First-principles data

We ran r²SCAN+rVV10 on a surface Al atom (bonded to 3 O, and to O of the adsorbate; 0.3 Å above the adsorbate-free surface's top heavy atom) beside intact adsorbed acetylacetone (enol) on clean α-Al₂O₃(0001) surface (θ = 0.73 nm⁻²) (remark: at best metastable, as a reacted form is lower) and found that its Al-O bond length (min) is 1.71 Å, its Al-O bond length (max) is 1.73 Å and its surface–adsorbate Al–O bond length is 1.92 Å.